DFT results

crystal & symmetry & case & method & remark & result \\
\hline
free-standing (1̄11) slab of monoclinic (P21/c) Hf₀.₅Zr₀.₅O₂ with 5 cation layers & - & Hf and Zr in alternate planes, with 3 NH3 taken up on each face per 44 Å² cell & r²SCAN+rVV10 & not checked against measurements; sensitive to the arrangement of H & magnitude of the vacuum potential step across the slab 0.03 eV; change in ionization potential relative to the bare film (from the bulk VBM, averaged over both surfaces) -2.66 eV \\
reaction Al(N(CH3)2)2(Cp)* → Al(N(CH3)2)(Cp)* + N(CH3)2* on Al-terminated Al3Ti(110) & - & - & harmonic transition-state theory on optB88-vdW//rev-vdW-DF2 & the same calculation in rev-vdW-DF2 missed its lab check on barriers & 200 °C forward rate constant, log10(k/s⁻¹) 8.8; 300 °C forward rate constant, log10(k/s⁻¹) 9.6; 400 °C forward rate constant, log10(k/s⁻¹) 10.2; base-10 logarithm of the per-site reverse rate constant in s⁻¹ at 300 °C and unit coverages 5.0; log₁₀ of the surface reaction probability per collision from the gas phase at 300 °C 0.0 \\
an O vacancy near the interface of Si4O5N2 on Si(001) & - & 0.3 Å into the amorphous Si4O5N2 from interface 1, total charge 0, reaction: Si-Si + NH3 → Si-NH2 + H-Si & HISS & one path at one site in one model; an end point may not be fully relaxed; the path dips below its start; not checked against measurements & relative energy of the initial state (zero: separated neutral site and NH₃ gas molecule) -0.05 eV \\
SiC & P63mc & 4H polytype, in shear on (11-20) along [0001], other stresses relaxed & r2SCAN & on a k-mesh that may miss the band edges; past the first instability in r2SCAN & calculated E_gap (shear strain = 35%) 0.00 eV; calculated E_gap (shear strain = 36.5%) 0.00 eV; calculated E_gap (shear strain = 38.5%) 0.00 eV \\
SiH₂Cl₂/MgO(100), clean surface & - & coverage 0.71 per nm², intact & r²SCAN+rVV10 & a bond of the surface opens & shortest interfacial Cl-Mg bond, adsorbate Cl to substrate Mg 2.49 Å; shortest interfacial Si-O bond, adsorbate Si to substrate O 1.68 Å; largest Δr(Si–Cl) upon adsorption 0.269 Å; largest Δr(Si–H) upon adsorption 0.005 Å \\
substitutional Mn on Ni sites at the Σ3 (111)[11̄0] STGB in CsCl-structured NiAl & - & 1.76 solute atoms per nm² & r2SCAN & - & minimum Mn-Al distance 2.55 Å; minimum Mn-Ni distance 2.68 Å; QTAIM (Bader) atomic charge of the Mn solute -0.28 e; Δδ_n (normal expansion, relative to clean GB) 0.03 Å; magnetic moment of the Mn impurity 3.20 μ_B \\
the reaction CCHCHCHCHC* → CCHCHCHCC* + H* on Ir(111) & - & - & rev-vdW-DF2 & not checked against measurements & energy of reaction with all species adsorbed separately 0.47 eV \\
pseudomorphic Ta overlayer on Ir(111) & - & - & r²SCAN+rVV10 in VASP & this method missed its lab check on wetting & mean adatom binding energy in the first ML, gas-phase atom reference (positive = bound) 8.31 eV; energy per atom for the first ML to go subsurface, under the outermost substrate layer -1.04 eV \\
amorphous In-Ga-Zn-O (In:Ga:Zn = 2:1:1) & - & Ga atom (bonded to 5 O at 1.91 to 2.07 Å), defect-free, quenched sample 1 & HSE06 on r²SCAN geometries & such values missed their lab check; a learned potential made the glass & NQCC C_Q for Ga-71 13.9 MHz \\
SiO₂ & P3₁21 & α-quartz structure, in shear on (11-20) along [0001], other stresses relaxed & PBEsol & not checked against measurements; the functionals may not fail in the same way; the indices depend on the axes' setting, which may be turned 180° about c from the usual one; the crystal gives way abruptly & engineering shear strain at peak shear stress 9.6 % \\
the reaction cyclo[CCCH2CH2CCCH2CH]* → CCH2CH2CCCH2CHC* on Ru(0001) & - & - & optB88-vdW//rev-vdW-DF2 & not checked against measurements & energy of reaction with all species adsorbed separately -0.97 eV \\
Ta(NMe2)5 adsorbed on hydroxylated monoclinic ZrO2(-111), with 4.5 bridging OH per nm² & - & coverage 0.75 per nm², intact & RPBE-D3//r²SCAN+rVV10 & not checked against measurements; at best metastable, as a reacted form is lower in r2SCAN+rVV10; a bond of the surface opens & E_ads (negative for stable adsorption) -1.34 eV \\
amorphous HfO2 with 6.7 OH per nm² & - & reaction [C6H5N]H* + Hf(OtBu)4 → [C6H5N]Hf(OtBu)3* + tBuOH (Hf(OtBu)4 = tetrakis(tert-butoxo)hafnium) at a full inhibitor layer of aniline (bound by aniline + OH* → C6H6N* + H2O; 4.2 per nm²), 1.19 nm² cell & optB88-vdW//r²SCAN+rVV10 & not checked against measurements; from a constrained structure, not a true saddle; one patch of a glass that a learned potential made; the products lie above the transition state & apparent activation energy relative to the separated reactants 1.54 eV \\
amorphous InGaZnO₄ generated with a cooling rate of 3 K/ps & - & In atom (bonded to 6 O; 3.24 Å from the defect) at interstitial H (charge -1; as H on metal; nearest metals In at 1.8 Å, Ga at 2.7 Å, Zn at 2.9 Å, Ga at 2.9 Å and In at 2.9 Å) & LAK on r²SCAN geometries & such values missed their lab check, which had only other elements; a learned potential made the glass; usually not the lowest form at this charge; includes a lasting rearrangement of the glass & ¹¹⁵In quadrupolar coupling constant C_Q 217 MHz \\
amorphous In-Ga-Zn oxide (In:Ga:Zn = 1:3:2) & - & O atom (bonded to 1 In, 1 Ga and 1 Zn; 3.83 Å from the defect) at interstitial H (charge +1; as a hydroxyl; nearest metals Zn at 2.4 Å, Zn at 2.5 Å, Ga at 2.6 Å, Zn at 2.7 Å and In at 2.7 Å) & r2SCAN & not checked against measurements; a learned potential made the glass; without the cell's charged background, about 0.2 eV higher per unit of positive charge; with the core hole its sign may differ & O 1s binding energy shift without final-state effects, relative to the O average in the defect-free film -0.17 eV; initial-state contribution to the O 1s binding energy shift, referenced to the same atom with no defect present -0.03 eV \\
the aqueous cleavage of the Sn-O bond of Sn(CH3)(OH)2-OSn(OH)2CH3 (a cluster model of a tin-oxo resist) by OH⁻ & - & 3 further explicit waters, etchant at 1 mol/L, hydrolysis & ωB97M-V/SMD//B3LYP-D4 & this method missed its lab check; no saddle was found, so a constrained structure stands in for it; includes the metal's uptake of water; the metal may hold too few waters; forms with a further bridge, which can be much lower, were left out & electronic energy change from isolated reactants to the transition state for tin–oxygen bond cleavage -105.3 kJ mol⁻¹ \\
c-Si & - & substitutional indium, in its lowest form at each charge & HSE06 & - & P_min (q = 0), lowest principal value of the elastic dipole tensor P_ij (P > 0 for expansion) 2.5 eV; P_2 (q = 0), elastic dipole tensor eigenvalue with P_1 ≤ P_2 ≤ P_3 (positive for expansion) 9.7 eV; largest eigenvalue of the defect force-dipole tensor at charge 0 (positive when the defect expands the lattice) 9.7 eV \\
gas-phase electron-impact dissociative ionization e + HOCO → C(OH)⁺ + O + 2e & - & parent molecule: hydroxyformyl radical & CCSD(T)//ωB97X-D3(BJ) & not checked against measurements & 0 K thermochemical limit for the reaction 14.45 eV \\
wurtzite GaN & P63mc & W on Ga's site, net spin 1 μB at charge +2 and 2 μB at charge +1 & DD-r²SCAN & such values missed their lab check & vertical transition energy for radiative electron capture, initial charge state +2 1.01 eV; vertical optical transition energy for electron ionization at q = +1 2.32 eV; E_em^vert (h⁺ capture, initial q = +1) 1.37 eV; vertical photoionization energy for hole emission from charge state +2 2.68 eV \\
c-[CCCHCH(O)CHCH]* + O* → c-[CCCCHCH(O)CH]* + OH* on Mo(110) & - & - & harmonic transition-state theory on rev-vdW-DF2 & this method missed its lab check on barriers & log₁₀(k_1/s⁻¹), forward step, per site with θ = 1 for each adsorbed reactant, T = 200 °C -7.9; log₁₀(k_1/s⁻¹), forward step, per site with θ = 1 for each adsorbed reactant, T = 300 °C -4.2; log₁₀(k_1/s⁻¹), forward step, per site with θ = 1 for each adsorbed reactant, T = 400 °C -1.6; base-10 logarithm of the per-site reverse rate constant in s⁻¹ at 300 °C and unit coverages 7.3 \\
the gas-phase reaction SnCl3(OH) → SnCl3 + OH & - & - & a collision-limit estimate on PBE0-D3(BJ) & not checked against measurements & log₁₀ of the upper-bound high-pressure-limit rate coefficient in s⁻¹ at 200 °C -20.1; log₁₀ of the upper-bound high-pressure-limit rate coefficient in s⁻¹ at 300 °C -13.6; log₁₀ of the upper-bound high-pressure-limit rate coefficient in s⁻¹ at 400 °C -9.1 \\
LaF3(0001) & - & ligand transfer F* + TiCl4 → Cl* + TiFCl3, which hands Cl to a top La atom (originally bonded to 9 F), 1.33 nm² cell & ωB97M-V//r²SCAN+rVV10 & not checked against measurements & reactant adsorption energy before reaction (negative means binding) -1.33 eV \\
Ta₂N & P3̄1m & dissolved Au, rich limits set by the pure elements or spontaneous vacancies, ignoring other compounds & optB86b-vdW on r²SCAN geometries & not checked against measurements & equilibrium E_a for interstitial diffusion from the ground-state site, Ta-rich 5.15 eV; equilibrium E_a for interstitial diffusion from the ground-state site, N-rich 6.70 eV \\
Al(EtCp)(CH3)2 adsorbed on Al/Co-terminated CoAl(110) & - & - & rev-vdW-DF2 & this method missed its lab check on binding energies; some starts fell apart, so it may be short-lived & Gibbs free energy change on adsorption (harmonic) at 200 °C and 10 Pa -1.03 eV; Gibbs free energy change on adsorption (harmonic) at 300 °C and 10 Pa -0.68 eV; Gibbs free energy change on adsorption (harmonic) at 400 °C and 10 Pa -0.34 eV \\